| compound | case | theory | remark | result |
|---|---|---|---|---|
| a single W adatom on Si(100)-(2×1), with one Cl on each dimer atom | - | r2SCAN+rVV10 | the adatom is metastable, as it's lower once it enters or rearranges the surface; it lies within the top layers, so is no ordinary adatom | closest Si separation at the energetically most favourable adsorption site 2.35 Å; perpendicular height over the clean surface's highest atom, in the most favorable site -1.97 Å; absolute Hirshfeld spin moment of the adatom at its most stable site 0.00 μ_B |
| gaseous WHF2 | name: difluorohydridotungsten | ωB97M-V//ωB97X-D3(BJ) | not checked against measurements; a ground state's spin is unsure | vertical ionization energy 8.70 eV; first adiabatic ionization energy 8.21 eV; vertical EA 0.90 eV; AEA 1.19 eV; vertical photodetachment energy of the anion 1.67 eV |
| gaseous C2H4 | - | PBE0-D3(BJ) | - | r(C–H) 1.08 Å; C-C distance 1.32 Å |
| clean Cu(111) | C atom (bonded to 3 H and N; one of 6 alike) of intact adsorbed SiH(NMe2)3, coverage 1.14 per nm² | r2SCAN ΔSCF on r2SCAN+rVV10 geometries | its lab check passed, but had no case like this | BE(C 1s) relative to the Fermi edge with single-line experimental calibration 285.60 eV |
| transition state of the gas-phase reaction Al(CH3CH(CH3)O)(CH3)2 + Si(NH2)4 → Al(CH3)2(NH2) + Si(NH2)3(OCH(CH3)2) | singlet path, step 2 of 2; second reactant: a molecular model of an amino group; surface modeled: silicon nitride | ωB97X-D3(BJ) | - | magnitude of the imaginary vibrational frequency 52 cm-1; net charge of the first reactant fragment from Hirshfeld population analysis -0.01 e |
| exchange reaction HF + [SbF5(OH)]⁻ ⇌ H2O + [SbF6]⁻ in aq. solution | - | ωB97M-V/SMD//B3LYP-D4 with 12 explicit outer waters plus a DLPNO-CCSD(T) correction found without them | not checked against measurements, and ωB97M-V/SMD's mean absolute error on binding constants is 1.8 log units | decimal logarithm of the equilibrium constant K at 25 °C -1.9 |
| InGaZnO4 in the amorphous state | O atom (bonded to 1 In, 2 Ga and 1 Zn; 3.19 Å from the defect) at an O vacancy holding one H (charge -1; as H on metal; the missing O was bonded to 1 In, 1 Ga and 1 Zn; nearest metals In at 1.5 Å, Ga at 1.6 Å, Ga at 2.6 Å, Ga at 3.5 Å and Ga at 3.6 Å) | DFT-r2SCAN | not checked against measurements; a learned potential made the glass; the structure isn't a minimum in HSE06; metals trap two of the electrons, and in HSE06 such forms are almost never as stable as charge +1; without the cell's charged background, about 0.2 eV higher per unit of positive charge; with the core hole its sign may differ | initial-state contribution to the O 1s binding energy shift from the average over O atoms in the defect-free film -0.37 eV; initial-state chemical shift of the O 1s XPS binding energy from the same atom's defect-free value -0.32 eV |
| gas-phase reaction B(tBu)3 → BH(tBu)2 + Me2C=CH2 | - | PBE0-D3(BJ) | the same calculation in ωB97M-V missed its lab check | one-step enthalpy of the transition state relative to the reactants at 298 K 116.6 kJ/mol; single-step entropy of the transition state relative to the reactants at 298 K and 1 bar -6 J/(mol K) |